Ba$_2$ZnGe (Fm$\bar{3}$m) (at the lattice parameters of Ba$_2$ZnSn) was studied in r²SCAN, where its DOS near E$_F$ (about ±0.2 eV) equals 0.082 states/eV per atom.

Within PBEsol, Mn$_2$CoSn (F$\bar{4}$3m) (-1% biaxial strain parallel to (111)) (remark: doubtful) is found to have a DOS near E$_F$ (about ±0.2 eV) of 1.035 states/eV per atom, a mean Fermi velocity ⟨v$_F$⟩ of 1.028 10⁵ m/s, a spin polarization P close to the Fermi level of 88.21 %, a maximum spin magnetic moment on a single atom of 2.917 μ_B, an elastic strain energy of 2.589 meV per atom and an average of the two in-plane principal stresses (tension taken as positive) of -3.435 GPa.

Within HSE06, CdZr$_2$N (R$\bar{3}$m) (at the lattice parameters of MgZr$_2$N) is found to have a DOS near E$_F$ (about ±0.2 eV) of 0.463 states/eV per atom and a mean Fermi velocity ⟨v$_F$⟩ of 4.432 10⁵ m/s.

Within r²SCAN, TiNb$_2$Mn (Immm) is found to have a DOS near E$_F$ (about ±0.2 eV) of 0.807 states/eV per atom and a mean Fermi velocity ⟨v$_F$⟩ of 3.803 10⁵ m/s.